{"compound": "In5Te6", "space_group": "C2/m", "method": "r2SCAN+rVV10", "shear modulus [GPa]": 23, "tensile modulus [GPa]": 59}
{"compound": "tetragonal Be₄ZrN₄", "space_group": "P4/nbm", "method": "r²SCAN", "shear modulus [GPa]": 81, "tensile modulus [GPa]": 213}
{"compound": "Li4Hg16Cd13Mn2Se32", "space_group": "Cmm2", "method": "r2SCAN+rVV10", "shear modulus [GPa]": 13, "tensile modulus [GPa]": 35}
{"compound": "orthorhombic W₃Al₅B", "space_group": "Cmcm", "method": "r²SCAN", "shear modulus [GPa]": 100, "tensile modulus [GPa]": 254}
{"compound": "Cs2NiTe2S", "space_group": "P-1", "method": "r2SCAN+rVV10", "shear modulus [GPa]": 10, "tensile modulus [GPa]": 25}
{"compound": "trigonal In₆Zr₉N₁₃", "space_group": "P3̄m1", "method": "r²SCAN", "shear modulus [GPa]": 57, "tensile modulus [GPa]": 148}
{"compound": "cubic ScHf₃C₄", "space_group": "Pm3̄m", "method": "PBEsol", "shear modulus [GPa]": 162, "tensile modulus [GPa]": 393}
{"compound": "monoclinic Sn₅O₆", "space_group": "P2/c", "method": "r2SCAN+rVV10", "shear modulus [GPa]": 30, "tensile modulus [GPa]": 71}
{"compound": "ScPt9In4", "space_group": "P63/mmc", "method": "r²SCAN", "shear modulus [GPa]": 70, "tensile modulus [GPa]": 184}
{"compound": "orthorhombic BaLaYSiO₃N₂", "space_group": "Fmmm", "method": "r²SCAN", "shear modulus [GPa]": 69, "tensile modulus [GPa]": 176}
{"compound": "trigonal Zn₁₃VO₁₄", "space_group": "P3", "method": "r²SCAN", "shear modulus [GPa]": 40, "tensile modulus [GPa]": 109}
{"compound": "SmUN2", "space_group": "R-3m", "method": "r²SCAN", "shear modulus [GPa]": 101, "tensile modulus [GPa]": 253}
{"compound": "NaCu3O4", "space_group": "Pmmm", "method": "r²SCAN", "shear modulus [GPa]": 33, "tensile modulus [GPa]": 89}
{"compound": "orthorhombic NiTa₂O₆", "space_group": "Pbcn", "method": "r2SCAN+U", "shear modulus [GPa]": 86, "tensile modulus [GPa]": 225}
{"compound": "rhombohedral Zr₅N₆", "space_group": "R3̄m", "method": "PBEsol", "shear modulus [GPa]": 80, "tensile modulus [GPa]": 214}
{"compound": "rhombohedral CuHg₃Br₇", "space_group": "R3̄", "method": "r2SCAN+rVV10", "shear modulus [GPa]": 5, "tensile modulus [GPa]": 15}